Experiment gives Mn (α, I-43m) an ordered moment of 1.9 μB (for Mn, site I, low temperature). Calculations on manganese [Im3̄m] with GGA-PBE (remark: not the ground state) yield a density of states within about 0.2 eV of the Fermi level of 2.029 states/eV per atom, a mean Fermi velocity of 2.640 10⁵ m/s, a spin polarisation near the Fermi level of 51.38 % and a largest spin moment on one atom of 0.794 μB.

With r2SCAN+rVV10, we obtain for BaMg₄Si₃ [P4/mmm] a density of states within about 0.2 eV of the Fermi level of 0.109 states/eV per atom, a shear modulus (Hill average) of 48.11 GPa, a Young's modulus (Hill average) of 112.4 GPa, an elastic constant C11 of 119.7 GPa, an elastic constant C12 of 23.62 GPa and an elastic constant C13 of 28.00 GPa.

Calculations on Ta₂PtNiSi₄ [Pm] with revPBE yield a density of states within about 0.2 eV of the Fermi level of 0.506 states/eV per atom.

With GGA-PBE, we obtain for Hf₂Ta₂NbC₅ [R3̄m] a density of states within about 0.2 eV of the Fermi level of 0.258 states/eV per atom.

Calculations on SiGe [P63/mmc] with GGA-PBEsol yield a density of states within about 0.2 eV of the Fermi level of 0.373 states/eV per atom.

With GGA-PBEsol, we obtain for Cu₆SnPb [Pmm2] a density of states within about 0.2 eV of the Fermi level of 0.273 states/eV per atom.

Calculations on Zr₂Si₃C₃Sn₂ [P3m1] with r²SCAN yield a density of states within about 0.2 eV of the Fermi level of 0.497 states/eV per atom.

Calculations on ordered W₀.₈Mo₀.₂N [P6̄m2] (+1% strain along the [0001] axis, no transverse cell relaxation) with SCAN yield a density of states within about 0.2 eV of the Fermi level of 0.515 states/eV per atom.

With RPBE, we obtain for Ta₂NbC₃ [Immm] a density of states within about 0.2 eV of the Fermi level of 0.312 states/eV per atom.

Calculations on Ba₂TiNbO₆ [P4/mmm] (10 GPa) with r²SCAN yield a density of states within about 0.2 eV of the Fermi level of 0.186 states/eV per atom.

Calculations on AuGa2 [Fm-3m] with GGA-PBE yield a density of states within about 0.2 eV of the Fermi level of 0.327 states/eV per atom and a mean Fermi velocity of 11.25 10⁵ m/s.

Calculations on ordered Zr₀.₅Ti₀.₅C [P4/mmm] with GGA-PBE yield a density of states within about 0.2 eV of the Fermi level of 0.155 states/eV per atom and a mean Fermi velocity of 5.023 10⁵ m/s.